rhombohedral SrRh₆Ga₁₂ (R-3m)
functional: r²SCAN
ρ × λ (worst axis): 28.3 ×10⁻¹⁶ Ω m²

tetragonal WMnRh₆ (P4/mmm)
functional: r²SCAN
ρ × λ (worst axis): 10.3 ×10⁻¹⁶ Ω m²
spin polarization of the current: 4 %